Simulation summary

Crystal; Space group; Method; Energy of mixing from Si3N4 and Ge3N4 in the I-43d structure [meV/atom]
ordered Si2.5Ge0.5N4; #82; MACE-MPA-0 (machine-learned potential); 11.39